Computed values

Q: What does r2SCAN+U give for Li₃CoCr₃O₈ in No. 166?
A: The bulk modulus K is 123 GPa.

Q: What does r²SCAN give for Sr₂CoReO₆ in No. 14?
A: The maximum local moment m_max is 2.42 μ_B, the magnetization is 0.00 T and the E(lowest non-FM order) − E(FM) is -43 meV per magnetic atom.